formula, space group, system, theory, remark, result
gaseous indium triiodide (InI3), -, "I atom (bonded to In; one of 3 alike), free gas-phase molecule", r²SCAN on r²SCAN+rVV10 geometries, -, "ground-state Bader charge of I -0.36 e; Bader charge on core-ionised I, counting the hole's positive charge 0.23 e"
hexagonal ZnO, P6_3mc, "I replacing O at the I1 fault, (0001) plane,, net charge +1 e", r2SCAN, -, "Bader charge of I at the site nearest the fault plane -0.40 e; nearest-neighbor distance of I on the site nearest the fault plane 2.57 angstrom; Q_Bader(I), far from the fault -0.40 e; nearest-neighbor distance of I far from the fault 2.572 angstrom"
"Si0.5Ge0.5(100)-p(2×2) (clean, asymmetric-dimer model)", -, "I atom (in H2ISi; bonded to Si, and to Si of the surface) of reacted SiH2I2 (split into H2ISi (on Ge and Si) and I (on Si)), at a coverage of 0.82/nm²", r²SCAN on r²SCAN+rVV10 geometries, one random arrangement of the alloy; other products may be lower, "ground-state Bader charge of I -0.43 e; Bader charge on core-ionised I, counting the hole's positive charge 0.08 e; ΔN_Bader of the adsorbate (core-hole state minus ground state, overestimates charge transfer) 0.43"
clean Si(100)-p(2×2) surface with asymmetric dimers, -, "I atom (bonded to Hf, and to Si of the surface; one of 2 alike) of intact adsorbed HfI4, at a coverage of 0.85/nm²", r²SCAN on r²SCAN+rVV10 geometries, -, "ground-state Bader charge of I -0.48 e; Bader charge on core-ionised I, counting the hole's positive charge 0.05 e; ΔN_Bader of the adsorbate (core-hole state minus ground state, overestimates charge transfer) 0.34"
Al3Sc, Pm-3m, "interstitial I, most stable site, I takes a site of Al and pushes that atom out, I next to 10 Al and 4 Sc, host Al displaced off the lattice sites", r2SCAN, -, net Bader charge of iodine -1.18 e; volume of the I atom's Bader basin 28.6 Å3